First-principles data

DFT-LDA gives Cd_Ni (4-fold site) in CuCo3Ni2S8 in R3m, no. 160 (1 in 4) (remark: doubtful: it includes the strain energy of another functional's geometry) a substitution energy of 0.91 eV.
DFT-LDA predicts that a neutral Se interstitial in TiMo3Se5Te3 in P1 (24-atom cell) has a density of states within about 0.4 eV of the Fermi level of 0.386 states/eV per atom.